Crystal & Symmetry & Case & Theory & Remark & Result \\
\hline
α-quartz SiO2(10-10) at 7.6 vicinal silanol groups/nm² & - & etch step (*O)3SiF + HF(g) → (*O)2SiF2 + *OH (HF breaking the Si-O back bond, with a neighbouring group of the surface as the proton's relay), computational cell spanning 1.31 nm² in the surface plane & r²SCAN+rVV10 & charges from the smooth valence density & Σq_Bader (gas-derived atoms, TS) -0.12 e; sum of the Bader charges of the atoms from the gas phase (products adsorbed) -0.15 e \\
indium gallium oxide (amorphous, 1 In per 2 Ga) & - & O atom (neighbours Ga at 1.83 Å (which has 4 O), Ga at 1.86 Å (4 O), In at 2.17 Å (5 O); 2.64 Å from the defect) at an O vacancy (charge 0; the missing O was bonded to 2 In and 2 Ga; nearest metals Ga at 1.5 Å, In at 1.8 Å, In at 2.2 Å, Ga at 2.5 Å and Ga at 3.7 Å), spectral broadening 1 eV, measured ZnO peak used as the energy calibration standard & r²SCAN with a full core hole & such values missed their lab check; a learned potential made the glass & onset energy of the oxygen K-edge NEXAFS spectrum at the 0.25 Mb level 532.55 eV; O K-edge absorption centroid position in the 528–548 eV window 538.36 eV; E_peak (O K-edge XAS, peak 1 of 2) 534.1 eV; O K-edge XAS peak position (peak 2 of 2) 535.6 eV \\
amorphous Ga2O3 & - & reaction Ga-O + H2 → Ga-H + H-O of one molecule with one Ga-O bond, at one 1.79 Å bond picked for a low transition state, with the attacked Ga bonded to 4 O, and the leaving O to 2 Ga at an angle of 103° to the bond, before the molecule comes & r²SCAN+rVV10 & a learned potential made the glass & net Bader charge of the gallium atom under attack 1.90 e; q_Bader(leaving O) -1.23 e \\
a Ge vacancy near the interface of SiO2 on relaxed Si0.25Ge0.75(001) & - & 9.0 Å into the Si0.25Ge0.75 from interface 2, at a site bonded to 3 Ge + 1 Si & r2SCAN meta-GGA & one site in one model; one charge is only metastable; a nearby site is lower; a lower state of another sort isn't counted; not converged with the cell's size; the same calculation in HSE06 missed its lab check & Fermi level position above the Si0.25Ge0.75 VBM where the stable charge state changes between +1 and 0 -0.30 eV \\
non-crystalline In–Ga–Zn oxide with [In]:[Ga]:[Zn] = 2:3:1 & - & H atom (neighbours Ga at 1.54 Å (which has 3 O); nearest O at 2.56 and 2.59 Å) at an O vacancy holding one H (charge -1; as H on metal; the missing O was bonded to 1 In and 2 Ga; nearest metals Ga at 1.7 Å, In at 1.8 Å, Ga at 2.1 Å, Ga at 3.0 Å and Ga at 3.5 Å) & r2SCAN meta-GGA & such values missed their lab check, which had only other elements; a learned potential made the glass; the structure isn't a minimum in HSE06; metals trap two of the electrons, and in HSE06 such forms are almost never as stable as charge +1; includes a lasting rearrangement of the glass & electric quadrupole coupling constant C_Q of the ²H nucleus 0.083 MHz; asymmetry parameter of the nuclear quadrupole interaction 0.03 \\
C & Fd-3m, #227 & C_i-S_C associate, charge +1, spin 1/2, about C1 symmetry, nucleus: C with 4 C at 1.51 to 1.56 Å, 2.26 Å from the atom with the most spin & r²SCAN on HSE06 geometries & - & site spin magnetisation (Voronoi-cell integration) 0.032 electrons \\
α-Al2O3 & R-3c & Pd on Al's site, charge 0, spin 1/2, about C1 symmetry, nucleus: O with 3 Al at 1.82 to 1.96 Å and 1 Pd at 2.14 Å, 2.14 Å from the atom with the most spin & r²SCAN on HSE06 geometries & in a test radical the isotropic part was over 25% off the all-electron value & isotropic part of the ¹⁷O hyperfine tensor -80.3 MHz; uniaxial hyperfine constant b of the oxygen-17 nucleus (A∥ = a + 2b) -26.1 MHz \\
Sr-doped monoclinic ZrO2 (P21/c) with 3.12% of cation sites doped, charge-compensating O vacancies on 1.56% of O sites and uncompensated O vacancies on a further 3.12% & - & zero external stress, random alloy modelled by one Zr31SrO61 SQS & r²SCAN+rVV10 & not checked against measurements & mean static dielectric constant at fixed strain 20.3; ε∞ (mean) 5.46; smallest eigenvalue of the static εr tensor at zero strain change 16.6; middle principal static relative permittivity at fixed strain 21.2; maximum principal static dielectric constant, strain-clamped 23.1 \\
non-crystalline In–Ga–Zn oxide with [In]:[Ga]:[Zn] = 1:4:1 & - & Ga atom (bonded to 5 O at 1.84 to 2.05 Å), quenched structure 6, no defects & HSE06 on r²SCAN geometries & such values missed their lab check; a learned potential made the glass & ⁷¹Ga QCC (C_Q) -11.6 MHz \\
C substituting for O, with H added, near the a-HfO2/a-InGaZnO4 interface & - & 0.9 angstroms inside the InGaZnO4 (amorphous) from interface 1 & r2SCAN meta-GGA & one site in one model; a metastable level in HSE06; the glass itself may hold the carrier; includes a wider rearrangement of the stack; an unsure charge correction; the same calculation in HSE06 missed its lab check & (+4/+3) charge transition level above the VBM of amorphous InGaZnO4 1.32 eV \\
4H-SiC & P63mc & P on Si's site next to interstitial F, 4H polytype, charge +1, spin 1/2, on the quasi-cubic site of Si, about C1 symmetry, nucleus: P with 4 C at 1.77 to 1.84 Å, part of the defect, 1.77 Å from the atom with the most spin & HSE06 hybrid DFT & this charge is never the stable one; the isotropic part lacks core polarization & ³¹P A-tensor principal component of least magnitude -24.0 MHz; intermediate-magnitude principal value of the ³¹P hyperfine tensor -24.5 MHz; largest-magnitude eigenvalue of A(³¹P) -33.8 MHz \\
reaction Rh(acac)(cod)* → Rh(cod)* + acac* on Rh(211) precovered with 7.3 CO per nm² & - & 1.78 nm² cell, acac: acetylacetonate, cod: 1,5-cyclooctadiene & harmonic transition-state theory on rev-vdW-DF2 & this method missed its lab check on clean surfaces' barriers; no saddle, and the path may rise further; may be too fast, as any rise to the separated fragments isn't counted & log10(k1/s⁻¹), forward step, T = 200 °C 6.7; log10(k1/s⁻¹), forward step, T = 300 °C 7.7; log10(k1/s⁻¹), forward step, T = 400 °C 8.5; log10 of the reactive sticking coefficient at 300 °C, neglecting site blocking by the layer 0.0 \\